Simulation summary

1. gas-phase reaction MoO2Br2 + Si(CH3)(OSiH3)3 → MoO(OSi(OSiH3)3)(CH3)Br2, second reactant: a molecular model of a methyl; surface modeled: a low-k organosilicate: ωB97X-D3(BJ) net atomic charge of Mo in the product from Hirshfeld population analysis 0.84 e, partial charge on the reaction-site silicon of the product (Hirshfeld) 0.59 e
2. gas-phase reaction MoOCl4 + cyclo[OSiH2OSiH2OSiH2] → MoO(OSiH2OSiH2OSiH2Cl)Cl3, second reactant: a molecular model of a siloxane ring of three Si; surface modeled: silica: ωB97X-D3(BJ) (remark: the new group bends back onto the metal, which a surface may not allow) net atomic charge of Mo in the product from Hirshfeld population analysis 0.88 e, partial charge on the reaction-site silicon of the product (Hirshfeld) 0.38 e